First-principles data

| formula | symmetry | case | theory | remark | result |
|---|---|---|---|---|---|
| Mg7MnO8 | P4/mmm, no. 123 | uniaxially strained by +0.5% along [110] | MACE-MPA-0+D3(BJ) (machine-learned potential) | - | energy relative to the unstrained cell 0.198 meV/atom; uniaxial stress, positive in tension 1.302 GPa |
| C10H8 (naphthalene) | P21/c, no. 14 | at a pressure of 1 GPa | r²SCAN+D3(BJ) | without LO-TO splitting | highest zone-center phonon 3205 cm⁻¹ |
| NiCu3InBi | P3m1 | - | r²SCAN | - | volume 16.8 Å³ per atom |
| Co8InSiAl6 | Fmmm | - | GGA-PBEsol | - | density 6.949 g/cm³; mean distance to the nearest neighbour 2.438 Å; lattice constant a 5.785 Å; lattice constant b 8.035 Å; lattice constant c 15.96 Å; mean distance from the Si site to its 8 nearest neighbours 2.447 Å |
| Cd2CuGaS4 | I-42m, no. 121 | - | r²SCAN | - | electron effective mass 0.15 electron masses |
| Ni4CuSn | C2/m | - | SevenNet-0 (machine-learned potential) | without LO-TO splitting | highest zone-center phonon 233 cm⁻¹ |
| AgZnCdTlS4 | Aem2 | - | r²SCAN | - | hole mass (harmonic mean over directions) 0.264 m_e; energy relative to the I-4 order 4.702 meV/atom |
| AlAs4In6P3 | R3m, no. 160 | - | r²SCAN | - | lattice constant a 3.894 Å; lattice constant c 68.18 Å; density 6.166 g/cm³; mean distance to the nearest neighbour 2.746 Å; shortest distance from As to its first shell of neighbours 2.802 Å; longest distance from As to its first shell of neighbours 2.847 Å |